DFT results

r²SCAN+U gives Mg6Ti2O9 in C2/m a mean atomic volume of 9.8 Å³ per atom.
r²SCAN gives SnGeC in #65 a magnetic moment per atom of 0.00 μB/atom.
r²SCAN+rVV10 gives PdReP2 in #164 a mean atomic volume of 14.5 Å³ per atom.
r²SCAN+rVV10 gives AlMgPO in #3 an energy relative to the most stable decomposition products of 99 meV per atom and a cohesive energy of 4.77 eV atom⁻¹.